First-principles data

According to r²SCAN, a Si dangling bond back-bonded to three Si atoms near the SiO2/Si(001) interface (model 3) (0.8 Å into the Si from interface 2, total charge +1, reaction: Si-H + H in a bond of the channel → bare Si + H2) (remark: one path at one site in one model; the H2 is bound to the site; the reactants have a lower arrangement; only H's modes are counted; the same calculation in HSE06 missed its lab check) has a vibrational zero-point term in the forward activation barrier for ¹H of -0.068 eV, a ZPE correction to E_a,fwd with D in place of H of -0.048 eV, a zero-point contribution to the barrier of the back reaction with hydrogen of -0.040 eV, a zero-point contribution to the barrier of the back reaction with deuterium of -0.028 eV, a zero-point energy of the products minus that of the reactants, with hydrogen of -0.028 eV and a ΔZPE of reaction for D of -0.020 eV.